Task: estimate the r²SCAN result for monoclinic C1 Ca1 F1 Sb1 in Pm, No. 6.
Answer: net magnetic moment μ 0.00 μ_B/atom

Task: estimate the r2SCAN+U result for triclinic La2 O5 V1 in P$\bar{1}$, No. 2.
Answer: net magnetic moment μ 0.00 μ_B/atom

Q: What does r²SCAN give for orthorhombic Co1 O2 Rb1 in Pna2$_1$, No. 33?
A: The net magnetic moment μ is 0.00 μ_B/atom.

Task: estimate the r2SCAN+rVV10 result for monoclinic Ga1 Se2 Tl1 in Cc, No. 9.
Answer: net magnetic moment μ 0.00 μ_B/atom

Q: What does r²SCAN give for Li2RhO3 in C2/m (remark: the magnetic order is undecided)?
A: The net magnetic moment μ is 0.17 μ_B/atom.

Q: What does r2SCAN+rVV10 give for Cu5MnSe5 in I-4m2?
A: The net magnetic moment μ is 0.36 μ_B/atom.

Q: What does HSE06 give for CsFeO2 in Pnma?
A: The net magnetic moment μ is 0.00 μ_B/atom.

Task: estimate the r²SCAN result for hexagonal C2 Cr2 Ga1 Ti1 in P6$_3$/mmc, No. 194.
Answer: net magnetic moment μ 0.00 μ_B/atom

Task: estimate the r²SCAN result for Cd4BeO5 in Cmc21.
Answer: net magnetic moment μ 0.00 μ_B/atom

Q: What does r2SCAN+rVV10 give for InNbF8 in P21212?
A: The net magnetic moment μ is 0.00 μ_B/atom.

Q: What does r²SCAN give for monoclinic Ag3 Ge2 in C2/m, No. 12?
A: The net magnetic moment μ is 0.00 μ_B/atom.

Task: estimate the r²SCAN result for orthorhombic Ir1 Mg1 Rh2 Y1 Zn1 in Cmc2$_1$, No. 36.
Answer: net magnetic moment μ 0.00 μ_B/atom

Task: estimate the r²SCAN result for PaOs3B in Pm-3m.
Answer: net magnetic moment μ 0.00 μ_B/atom

Task: estimate the r2SCAN+rVV10 result for triclinic C5 F5 In3 in P1, No. 1.
Answer: net magnetic moment μ 0.00 μ_B/atom

Q: What does r²SCAN give for tetragonal Si1 V1 Zr2 in P4$_2$/n, No. 86?
A: The net magnetic moment μ is 0.00 μ_B/atom.

Task: estimate the r2SCAN+U result for rhombohedral Ga3 Mo1 O6 in R$\bar{3}$, No. 148.
Answer: net magnetic moment μ 0.00 μ_B/atom